compound, space group, method, mean distance between the nickel site and the 8 closest atoms [angstrom]
monoclinic NiIn4AuSn4, C2, DFT-PBEsol, 2.676